Simulation summary

BaCu$_2$Si$_2$N (I4/mmm, no. 139) was studied in HSE06, where its calculated electronic band gap equals 0.00 eV. Ta$_2$CrRh$_9$ (P$\bar{3}$m1, no. 164) was studied in BEEF-vdW, where its net magnetization equals 0.13 μ_B/atom.